Simulation summary

amorphous HfO2 film surface with an areal OH density of 6.7/nm², reaction O-H* + Si3H8 → O-SiH2(SiH3)* + SiH4, 1.19 nm² supercell
functional: rev-vdW-DF2//r2SCAN+rVV10
remark: not checked against measurements; one patch of a glass that a learned potential made
energy change of reaction from isolated reactants to adsorbed products: -1.35 eV
reaction energy to the fully separated products, referenced to the separated reactants: -0.96 eV
desorption energy E_des of the gas-phase product: 0.39 eV

clean TiN(100), reaction Ir(acac)3 → IrC5H7O2* + C5H7O2* + C5H7O2* (in which further bonds part too; Ir(acac)3 = tris(acetylacetonato)iridium), 1.78 nm² supercell
functional: RPBE//r2SCAN+rVV10
remark: not checked against measurements; other bonds change too
ΔEr for forming the adsorbed products from the non-interacting reactants, with the surface annealed: -1.95 eV